Zr$_2$IrZn(010) surface (No. 11) (8.6 Å film) was studied in SG4, where its density of electronic states g(E) within roughly 0.2 eV on either side of the Fermi level equals 0.704 states/eV per atom.